Simulation summary

DFT (LDA) predicts that HfNiAuSi2 (I-4m2, tetragonal) has a density of states within about 0.4 eV of the Fermi level of 0.358 states/eV per atom.
optB88-vdW gives MgAu2Ga (P63/mmc, hexagonal) a density of states within about 0.4 eV of the Fermi level of 0.227 states/eV per atom.
DFT (PBEsol) predicts that CaCe3S4 (Cmmm, orthorhombic) has a density of states within about 0.4 eV of the Fermi level of 2.875 states/eV per atom, a spin polarisation near the Fermi level of 49.96 % and a largest spin moment on one atom of 0.704 μB.
DFT (PBEsol) predicts that Nb4Co6SiGe (P-6m2, hexagonal) (2 + 2 superlattice) has a density of states within about 0.4 eV of the Fermi level of 1.149 states/eV per atom.
MVS gives La2CoNi (P-3m1, trigonal) (3 + 3 superlattice) a density of states within about 0.4 eV of the Fermi level of 0.896 states/eV per atom.
WC predicts that MoNi3 (P63/mmc, hexagonal) has a density of states within about 0.4 eV of the Fermi level of 1.083 states/eV per atom.
DFT (r2SCAN) gives CoNi2InSb (P-6m2, hexagonal) a density of states within about 0.4 eV of the Fermi level of 0.782 states/eV per atom.
DFT (PBEsol) gives LaNiSnN (P4/nmm, tetragonal) a density of states within about 0.4 eV of the Fermi level of 0.411 states/eV per atom and a highest zone-centre vibration of the computed cell of 525.2 cm⁻¹.
r2SCAN+rVV10 gives TaNb2WGa2 (P4mm, tetragonal) (2 + 2 superlattice) a density of states within about 0.4 eV of the Fermi level of 0.617 states/eV per atom.
DFT (PBEsol) predicts that Mg4CoCu3 (P4/mmm, tetragonal) has a density of states within about 0.4 eV of the Fermi level of 0.484 states/eV per atom, a spin polarisation near the Fermi level of -21.83 %, a largest spin moment on one atom of 0.917 μB, a magnetocrystalline anisotropy (positive for an easy axis) of -0.001 meV/atom, a magnetocrystalline anisotropy per volume (positive for an easy axis) of -0.014 MJ/m³ and an orbital moment of the most magnetic element of 0.084 μB.
SOGGA gives CoNiCuAl3 (Pmmm, orthorhombic) (1 + 1 superlattice) a density of states within about 0.4 eV of the Fermi level of 0.438 states/eV per atom, a spin polarisation near the Fermi level of -3.55 % and a largest spin moment on one atom of 0.294 μB.
TM gives MgCdTeSe (P4/mmm) (3 + 3 superlattice) a density of states within about 0.4 eV of the Fermi level of 0.141 states/eV per atom.
DFT (LDA) predicts that Ni5CuIn2 (R-3m, rhombohedral) has a density of states within about 0.4 eV of the Fermi level of 0.835 states/eV per atom.
OFR2 gives Ca2Ag3Ga (R-3m) a density of states within about 0.4 eV of the Fermi level of 0.492 states/eV per atom.
MS0 predicts that Hf6SnGeN2 (Amm2, orthorhombic) (1 + 1 superlattice) has a density of states within about 0.4 eV of the Fermi level of 0.414 states/eV per atom.
BEEF-vdW gives V2InC (P63/mmc) a density of states within about 0.4 eV of the Fermi level of 0.734 states/eV per atom.
hybrid DFT (HSE06) gives RhGe (Pnma) a density of states within about 0.4 eV of the Fermi level of 0.319 states/eV per atom.
DFT (PBEsol) predicts that Co4Si (I4/m, tetragonal) has a density of states within about 0.4 eV of the Fermi level of 1.316 states/eV per atom, a spin polarisation near the Fermi level of -31.47 % and a largest spin moment on one atom of 1.040 μB.
DFT (r2SCAN) predicts that TaCo (Pm-3m, cubic) (remark: not the ground state) has a density of states within about 0.4 eV of the Fermi level of 0.409 states/eV per atom, a spin polarisation near the Fermi level of 42.88 % and a largest spin moment on one atom of 1.739 μB.
rSCAN gives Ba2PtCuSb2 (P-6m2, hexagonal) a density of states within about 0.4 eV of the Fermi level of 0.412 states/eV per atom.
SCAN predicts that MoWCr4 (Pmma) (2 + 2 superlattice) has a density of states within about 0.4 eV of the Fermi level of 1.198 states/eV per atom.
hybrid DFT (HSE06) gives NbWC2 (Pmm2) (1 + 1 superlattice) a density of states within about 0.4 eV of the Fermi level of 0.444 states/eV per atom.
DFT (r2SCAN) gives Cu2Ni2InSb (P-4m2, tetragonal) (2 + 2 superlattice) a density of states within about 0.4 eV of the Fermi level of 0.630 states/eV per atom.
DFT (PBEsol) gives La2Ir3NiAs2P2 (P2, monoclinic) (2 + 2 superlattice) a density of states within about 0.4 eV of the Fermi level of 0.582 states/eV per atom.